Simulation summary

compound & system & method & remark & mean reaction energy (from zero up to this coverage) [eV] \\
\hline
amorphous HfO$_{2}$ after F-for-OH substitution at 6.7 nm⁻², from an initial OH coverage of 6.7 nm⁻² & reaction OH(surface) + 1/2 F2(g) → F(surface) + 1/2 O2(g) + 1/2 H2(g), 1.20 nm^2 surface supercell & HSE06//r2SCAN+rVV10 & not checked against measurements; a rebuilt layer, which a real surface needn't reach; one patch of a glass that a learned potential made & -0.70 \\
initially unpassivated aluminum (111) surface with chlorine adsorbed to an areal density of 7.3 atoms/nm² & reaction HCl(g) → Cl(surface) + 1/2 H2(g), 0.83 nm^2 surface supercell & r2SCAN+rVV10 & this method missed its lab check; a rebuilt layer, which a real surface needn't reach & -1.39 \\
Cl-passivated Si(111) (one Cl per top Si atom) in which 7.8 Cl/nm² have been swapped for F & reaction Cl(surface) + 1/2 F2(g) → F(surface) + 1/2 Cl2(g), 1.15 nm^2 surface supercell & r2SCAN+rVV10 & this method missed its lab check on metals & -2.02 \\